Computed values

| compound | case | theory | remark | log10 of the relative uptake rate on Cu(111) versus SiOCH at 250 °C | log10 of the relative uptake rate on Cu(111) versus SiOCH at 350 °C |
|---|---|---|---|---|---|
| pristine Cu(111) against a methylated amorphous SiO2 model of SiOCH bearing 2.8 Si-CH3 and 1.4 OH groups per nm² | initial uptake of (2,4-dimethylpentadienyl)(ethylcyclopentadienyl)ruthenium after the inhibitor (dimethylamino)trimethylsilane (100 Pa; a layer with a one-molecule gap in each cell wherever it stays, which leaves SiOCH with none), precursor at 10 Pa | transition-state theory on r2SCAN+rVV10 (no better than guessing on published processes) | this method missed its lab check on sticking probabilities; first steps on ideal surfaces, not a film's selectivity; one patch of a glass that a learned potential made; the slab may have a lower form; this approach missed its lab check on selectivity; uptake on Cu(111) may be too high; uptake on SiOCH may be too low | 7.9 | 6.2 |